Calculated properties

K2LaPuSe4 (P2/m) by r²SCAN+rVV10 -> effective density of states in the valence band at room temperature 1.7e+20 cm^-3, energy offset ΔE to the next same-spin valence band 0.01 eV, energy distance to the opposite-spin VBM 1.15 eV
monoclinic Tl2TcI2Br4 (C2/m) by r²SCAN+rVV10 -> ΔHf -0.70 eV atom⁻¹
tetragonal Ca2MgPt7P3 (I-4m2) by r2SCAN -> atomic volume 16.8 Å³ per atom
rhombohedral ZrSb(PO4)3 (R3c) by r2SCAN -> electron DOS mass mde 0.51 m_0, conduction band effective density of states Nc at room temperature 9.2e+18 cm^-3, energy offset of the second conduction band from the first 2.08 eV, hole eff. mass 7.1 m_0, hole density-of-states effective mass 11 m_0, effective density of states in the valence band at room temperature 8.8e+20 cm^-3
triclinic C13H10BrNO2 (P-1) by r²SCAN+rVV10 -> n(N 2p) per atom summed over filled states 3.7, mean energy of the filled nitrogen 2p states measured from the valence band edge -6.27 eV, n(Br 4p) per atom summed over filled states 5.0, mean energy of the filled bromine 4p states measured from the valence band edge -3.13 eV
monoclinic Cs2Sr2NpS6 (C2/m) by r²SCAN+rVV10 -> ΔHf -1.78 eV atom⁻¹
hexagonal YHf2Zn6 (P6/mmm) by r2SCAN -> ΔHf -0.30 eV atom⁻¹
cubic Cs2LiSbCl6 (Fm-3m) by r²SCAN+SOC -> r2SCAN band gap with spin-orbit coupling 3.03 eV
orthorhombic ZrNiBi (Cmcm) by r²SCAN+rVV10 -> modulus of rigidity (G) 19.4 GPa, E 52.0 GPa, Poisson's ratio (μ) 0.34, crystallographic density Dx 9.08 g cm⁻³, hydrostatic bulk modulus 47.9 GPa, Ranganathan–Ostoja-Starzewski anisotropy index 7.0
CoAuF5 (C2/c) by r²SCAN+U -> mean Co spin moment together with the spin it induces in its surroundings 3 μB
MgNiRh2 (P4/mmm) by HSE06 -> calculated energy gap 0.00 eV
tetragonal AcSbOS2 (P4/nmm), Mössbauer signal from 121Sb nuclei by r²SCAN+rVV10 -> Sb isomer shift δ (vs. InSb) -6.20 mm/s, Mössbauer quadrupole coupling of antimony 12.43 mm/s, principal EFG component Vzz at the Sb site -28.4 ×10²¹ V/m², ηQ(Sb) 0.00
tetragonal La2Au4Ga3Sn (P-4m2) by r2SCAN -> spectral reflectance R(λ) at 450 nm 48 %, spectral reflectance R(λ) at 550 nm 56 %, spectral reflectance R(λ) at 633 nm 59 %, spectral reflectance R(λ) at 650 nm 59 %
monoclinic TlIn(CO3)2 (C2/c) by HSE06 -> calculated smallest direct gap 5.39 eV, calculated band gap including spin-orbit coupling 5.37 eV, calculated spin-orbit-corrected direct band-gap energy 5.38 eV
AlHf4N2S (P-6m2) by r2SCAN -> imaginary dielectric function ε2 (interband only) at 0.5 eV 51, imaginary dielectric function ε2 (interband only) at 0.75 eV 38, imaginary dielectric function ε2 (interband only) at 1 eV 32, imaginary dielectric function ε2 (interband only) at 1.25 eV 32, imaginary dielectric function ε2 (interband only) at 1.5 eV 21, imaginary dielectric function ε2 (interband only) at 2 eV 18
hexagonal Hf3NiAl3Si2 (P-62m) by r2SCAN -> average QTAIM charge of Hf 1.38 e, average QTAIM charge of Ni -3.24 e, average QTAIM charge of Al 1.38 e, average QTAIM charge of Si -2.52 e
Ta4Ru5Ge (P4/mmm) by r2SCAN -> volume-normalised absorption cross-section of a small spherical particle in water over 400–700 nm 8.4 μm²/μm³, volume-normalised absorption cross-section of a small spherical particle in water over 700–1350 nm 5.7 μm²/μm³
Cs2TiTeSe2 (Cmcm) by r²SCAN+rVV10 -> energy above hull (E_hull) 0.0 meV atom⁻¹, atomization energy per atom 3.82 eV atom⁻¹, crystallographic density Dx 4.61 g cm⁻³, SOC-corrected formation energy -1.425 eV atom⁻¹
tetragonal FeRh4ZnGa2 (P4/mmm) by r2SCAN -> atomic volume 13.4 Å³ per atom
tetragonal Y2Ni3PdAs4 (P-4m2) by r2SCAN -> imaginary dielectric function ε2 (interband only) at 3 eV 11, imaginary dielectric function ε2 (interband only) at 5 eV 8.7
triclinic VI2·2H2O (P-1) by r²SCAN+U+rVV10 shifted to the HSE06 gap -> E_onset (direct absorption, α = 1/μm) 4.08 eV, calculated blueshift of the absorption onset from the bandgap 0.40 eV, E_onset (direct absorption, α = 10/μm) 5.41 eV, direct absorption coefficient at 589 nm 0.00 per μm, ideal PCE at 0.5 μm absorber thickness (direct transitions only) 0.0 %
cubic Sc4Ru7Si6 (Im-3m) by r2SCAN -> volume-normalised absorption cross-section of a small spherical particle in water over 400–700 nm 11 μm²/μm³, volume-normalised absorption cross-section of a small spherical particle in water over 700–1350 nm 5.0 μm²/μm³
CUBICON-type Na3VP3O9N by r²SCAN+U -> electron DOS mass mde 27 m_0, conduction band effective density of states Nc at room temperature 3.6e+21 cm^-3, energy distance to the next-lowest conduction band with the same spin orientation 0.00 eV, exchange splitting between the conduction band minima of the two spin channels 1.22 eV, hole eff. mass 15 m_0, hole density-of-states effective mass 8.7 m_0
La4BiSbN (Cmcm) by r²SCAN+rVV10 -> n(Bi 6p) per atom summed over filled states 3.7, normalized first moment of the occupied Bi 6p projected density of states about EF -2.48 eV, n(Sb 5s) per atom summed over filled states 1.5, normalized first moment of the occupied Sb 5s projected density of states about EF -9.37 eV, n(Sb 5p) per atom summed over filled states 3.7, normalized first moment of the occupied Sb 5p projected density of states about EF -2.62 eV